At the DFT (PBEsol) level, RbSrCl3 (001) (Pnma, No. 62) (film thickness 7.6 Å) shows an EA of 2.02 eV.
According to HISS, GaIn$_3$ScN$_5$(100) surface (Imm2, orthorhombic) (film thickness 3.4 Å) (remark: doubtful: the cells may differ in a second way, such as a distortion that only some of them made, so their differences needn't come from the stated change) has an EA of 3.25 eV.
At the hybrid DFT (HSE06) level, the (11-20) surface of In3Ga2P2Sb3 (R3m) (4.3 Å film) shows an EA of 3.52 eV.
According to hybrid DFT (HSE06), a 2D sheet of Ga$_3$In$_3$STe$_5$ (remark: doubtful) has an EA of 3.75 eV.
At the DFT (PBEsol) level, Bi$_2$O$_2$Se(001) surface (C2/c, monoclinic) (film thickness 8.6 Å) shows an EA of 4.06 eV.
According to sX-LDA, TiSiC$_2$(11$\bar{2}$0) surface (R3m, rhombohedral) (film thickness 6.3 Å) (remark: doubtful: the cells may differ in a second way, such as a distortion that only some of them made, so their differences needn't come from the stated change) has an EA of 3.82 eV.
At the DFT (LDA) level, a sheet of WSTe (Pmma) (3 layers) shows an EA of 4.09 eV.
According to hybrid DFT (HSE06), CoRaO$_6$At(11$\bar{2}$0) surface (P312, trigonal) (film thickness 10.4 Å) has an EA of 4.72 eV.
At the DFT (r2SCAN) level, a neutral fluorine vacancy defect (Vac$_\text{F}$) (site 6 of 6) in a sheet of Ta$_2$MnF$_{12}$ (30-atom supercell) shows an EA of 3.92 eV.
According to r2SCAN+D3(BJ)-ATM, Ruddlesden-Popper ZrBa$_2$O$_4$(100) surface (I4/mmm, tetragonal) (film thickness 10.4 Å) has an EA of 0.77 eV.
At the hybrid DFT (HSE06) level, YbCsS$_2$(11$\bar{2}$0) surface (R$\bar{3}$m, rhombohedral) (film thickness 5.9 Å) (remark: 4f levels left out) shows an EA of 1.65 eV.
According to DFT (r2SCAN), AgBS$_2$(001) surface (P2$_1$, monoclinic) (film thickness 14.2 Å) (remark: doubtful: this method may have relaxed the cell to another structure than the given one) has an EA of 3.67 eV.